{"compound": "Ge2SiN4", "space_group": "R3m", "system": "biaxially strained by +4.5% in the (11-20) plane", "method": "PBE+D3(BJ)", "effective mass of electrons [m_0]": 0.51}
{"compound": "Li2TeO3", "space_group": "C2/c", "method": "DFT (LDA)", "effective mass of electrons [m_0]": 1.74}